Q: What does r2SCAN meta-GGA give for a cubic Co17 P8(311) slab (Fm-3m, No. 225)?
A: The surface energy is 2.02 J/m².